Computed values

NbSi2 on In2AsP(001)
functional: r2SCAN
interface energy: 1.23 J/m²

Ti5Si3(0001) contact on Si0.5Ge0.5(111) with Sn at the Ge or Si site of the interface, sheet concentration of 1.88×10¹⁴ atoms/cm²
functional: HSE06
remark: another sort of site lies lower; an idealized interface; the same calculation in r2SCAN failed its lab check
shift of the electron barrier (doped less clean): -0.07 eV

monoclinic La2Si2O7(011) on tetragonal BaTiO3(110)
functional: r2SCAN+rVV10 with HSE06 band edges
valence offset (film less substrate): -0.82 eV
conduction offset (film less substrate): 2.85 eV

hexagonal WN(0001) on an orthorhombic Ag2O3(010) substrate
functional: r2SCAN+rVV10
remark: this method failed a lab check: work of separation
work of separation: 9.02 J/m²

ZnGa2O4(001) (spinel type) covered by Pd(111)
functional: r2SCAN+rVV10 with HSE06 band edges
electron barrier: 1.67 eV

amorphous SiO2/largely crystalline HfO2 with an oxide layer of 50% Po and 50% Th
functional: r2SCAN
remark: a learned potential made the glass
added thickness: 3.180 Å
energy per cation from its crystalline oxide: 0.213 eV

junction between AlGaP (Al fraction 0.6875) and AlP, (001) orientation, at the in-plane lattice constant of AlP
functional: HSE06 with spin–orbit coupling
electron barrier from the first layer into the second: -0.173 eV
hole barrier from the first layer into the second: 0.201 eV
calculated first layer's gap: 2.222 eV
calculated second layer's gap: 2.250 eV

Sc0.6Zr0.4O1.46N0.16/GaN heterojunction
functional: dielectric-dependent PBE0
remark: a learned potential made the glass
calculated insulator gap: 4.758 eV

cubic CdTe(110) on cubic Si(110)
functional: r2SCAN+rVV10 with HSE06 band edges
valence offset (film less substrate): -0.66 eV
conduction offset (film less substrate): -0.49 eV
lab value: the interface of Si with CdTe: valence band offset 0.75 eV (Si's edge is the higher, Si overlayer on f substrate, photoemission), conduction band offset 0.42 eV (Si's edge is the higher, amorphous Si on cleaved CdTe, photoemission)

P63/mmc VP(10-10) on Fm-3m Li3Sb(110)
functional: r2SCAN+rVV10 with HSE06 band edges
remark: this method failed a lab check: a barrier's change between two metals on one substrate
electron barrier: 0.19 eV
hole barrier: 0.84 eV

Pt_Ti substitutional impurity at the interface between TiN(111) and 4H-SiC(0001), sheet concentration of 3.05×10¹⁴ atoms/cm²
functional: HSE06
remark: the cell has a built-in field; a lone dopant may differ; an idealized interface; the same calculation in r2SCAN failed its lab check on Si and Ge
electron barrier: 1.25 eV
hole barrier: 1.88 eV

Mg(0001) on MgF2(101) (rutile structure)
functional: r2SCAN+rVV10 with HSE06 band edges
electron barrier: 2.09 eV